Computed values

Crystal	Symmetry	System	Method	Result
Hf2TiNb3N6	No. 156	neutral V_Ti, 48-atom cell, from the pure elements	r2SCAN	E_form 3.7 eV
Zn2SeTe	No. 160	-	Stillinger-Weber (force field)	atomic volume 26 Å³/atom